Simulation summary

## Hf2Se3Te (P3m1), -2.25% uniaxial strain along [1-100], other dimensions held
r2SCAN+D3(BJ) results
electronic DOS in a window of about ±0.2 eV centered on the Fermi energy: 0.157 states/eV per atom
energy difference ΔE with respect to the unstrained lattice: 4.915 meV atom⁻¹
uniaxial stress (+ tensile, − compressive): -2.617 GPa

## tetragonal intermetallic Al3Zn2Sn (P4/mmm)
SOGGA results
remark: without LO-TO splitting
ω_max(Γ): 236 cm-1

## rhombohedral ordered RuGe0.25Si0.75 (R3)
PET-OMat-S (machine-learned potential) results
min. optical phonon freq. at Γ (imag. as negative): 136.0 cm-1
isotropic average of the lattice thermal conductivity tensor at 300 K: 6.734 W/mK
in-plane (⊥ c) lattice thermal conductivity at 300 K: 6.572 W/mK
lattice thermal conductivity κ_L along c at 300 K: 7.059 W/mK
isotopically pure lattice thermal conductivity κ_pure at 300 K, averaged over x, y and z: 6.859 W/mK

## tetragonal ZrHfN2O (I4mm)
PBEsol results
B_0: 161 GPa

## rhombohedral intermetallic Hf2Pt3Al (R-3m)
r2SCAN+D3(BJ) results
E_f: -1.01 eV atom⁻¹

## LaHfGa2 (Cmmm)
r2SCAN results
lattice constant a: 5.082 angstrom
lattice parameter b: 5.090 angstrom
c-axis length: 6.826 angstrom
mass density: 8.592 g/cm3
nearest-neighbor distance averaged over all atoms: 2.888 angstrom
average distance between Hf and its 8 nearest neighbours: 2.879 angstrom

## hexagonal strontium lithium silicide (SrLiSi) (P63/mmc)
HISS results
remark: doubtful
electronic DOS in a window of about ±0.2 eV centered on the Fermi energy: 0.475 states/eV per atom

## rhombohedral RbCO3 (R-3c), -3.6% biaxial strain in the (11-20) plane, other dimensions held
PBEsol results
remark: doubtful: the result may have an error that comes from the set-up or the analysis; without LO-TO splitting
ω_max(Γ): 1444 cm-1